Crystal; System; Functional; Remark; Result
vacant Rh site on the Al/Rh-terminated (110) facet of RhAl (structure type CsCl); unreconstructed surface; RPBE; the same calculation in r2SCAN missed its lab check on pure metals' adatoms; "migration barrier along [001] 1.93 eV; total activation energy of diffusion (E_form + E_mig) in the [001] direction, stoichiometric crystal at 300 °C 2.86 eV; migration energy Em for motion across [001] 2.49 eV; activation energy for diffusion perpendicular to [001] (formation + migration), stoichiometric crystal at 300 °C 3.42 eV"
gas-phase reaction Al(OMe)3 → AlH(OMe)2 + HCHO; -; PBE0-D3(BJ); -; "size of the imaginary frequency along the reaction coordinate at the transition state 348 1/cm; length of the C-H bond being cleaved at the first-order saddle point 2.141 Å; length of the Al-O bond being cleaved at the first-order saddle point 2.000 Å; TS Al-H bond distance (bond being made) 1.635 Å"